Crystal	Space group	Case	Functional	Remark	VBM depth below vacuum [eV]
AgVP2S6	P2/c	(100) surface, ending in S over 2 S, from the bulk band edges	HSE06 hybrid DFT	-	6.6
(001) cebaite Ba3Ce2(CO3)5F2 surface	-	outermost layer F, subsurface Ba, from the bulk band edges	r2SCAN+U	-	3.3
(103) BaMg2Bi2 surface	I4/mmm, No. 139	outermost layer Mg, subsurface Bi, from the bulk band edges	HSE06 hybrid DFT	-	3.6
Mg3ZnO4	Cmmm	(201) surface, ending in Mg3ZnO4 over Mg3ZnO4, from the bulk band edges	r2SCAN meta-GGA	-	5.3
(10-12) Cu3PO4 surface	P-3m1, No. 164	outermost layer 2 O (out of Cu2O2), subsurface Cu, P, half a plane of O, 2 Cu (out of Cu2O2) and O, from the bulk band edges	HSE06 hybrid DFT	-	6.5
(0001) HgGa4Sb4Te surface	R3m, No. 160	outermost layer half a plane of Hg, subsurface Te, from the bulk band edges	HSE06 hybrid DFT	-	4.8
(11-3) double perovskite NaNd2IrO6 surface	-	outermost layer O, subsurface 2 O, from the bulk band edges	r2SCAN meta-GGA	4f levels left out	4.5
(112) Ba3Cu2O5 surface	Immm, No. 71	outermost layer BaO, subsurface Cu, from the bulk band edges	r2SCAN meta-GGA	-	3.1
(001) CrMoO4F surface	P4/nmm, No. 129	outermost layer CrO4F, subsurface 2 Mo, from the bulk band edges	HSE06 hybrid DFT	-	8.1
BeS	P42/mnm	(100) surface, ending in Be over S, from the bulk band edges	HSE06 hybrid DFT	-	7.1
(100) Ag2HgSiTe2Se2 surface	C2, No. 5	outermost layer Ag, subsurface Te, from the bulk band edges	HSE06 hybrid DFT	-	5.2
(010) β-CrAsO4 surface	-	outermost layer half a plane of Cr, subsurface O, from the bulk band edges	HSE06 hybrid DFT	-	7.1
Ca4GaNbO8	P21/c	(001) surface, ending in O over O and CaO, from the bulk band edges	HSE06 hybrid DFT	-	6.4
(001) kyanite-type Al2GeO5 surface	P-1, No. 2	outermost layer 2 O, subsurface Al, from the bulk band edges	r2SCAN meta-GGA	-	8.1
(10-1) HfSe3 surface	P21/m, No. 11	outermost layer half a plane of Se, subsurface Hf, half a plane of Se and Se, from the bulk band edges	HSE06 hybrid DFT	-	5.5
(231) BeB2C2 surface	Pmmn, No. 59	outermost layer BeB4, subsurface BeC4 and BeB4, from the bulk band edges	HSE06 hybrid DFT	-	5.4
(11-20) ordered Ga0.5Al0.5P surface	R3m, No. 160	outermost layer GaAlP2, subsurface GaAlP2, from the bulk band edges	HSE06 hybrid DFT	-	6.0
(001) ZnGeAsP surface	I212121, No. 24	outermost layer half a plane of As, subsurface ZnGe, from the bulk band edges	HSE06 hybrid DFT	-	5.5
(301) BiRuO4 surface	C2/c, No. 15	outermost layer BiRuO4, subsurface BiRuO4, from the bulk band edges	HSE06 hybrid DFT	-	6.9
(110) olivine FePO4 surface	Pnma, No. 62	outermost layer half a plane of O, subsurface Fe, half a plane of O and P, from the bulk band edges	HSE06 hybrid DFT	-	9.4
(110) SrCu2O3 surface	Cmmm, No. 65	outermost layer half a plane of Sr, subsurface O, from the bulk band edges	r2SCAN meta-GGA	-	3.4
HgCd3Te4	P-4m2	(100) surface, ending in HgCdTe2 over Cd2Te2, from the bulk band edges	HSE06 hybrid DFT	-	5.6
Ba3Si2As4	C2/c	(001) surface, ending in Si over As, from the bulk band edges	HSE06 hybrid DFT	-	4.1
(011) CuCrHfS4 surface	Imma, No. 74	outermost layer half a plane of Cr, subsurface Cu, from the bulk band edges	HSE06 hybrid DFT	-	5.2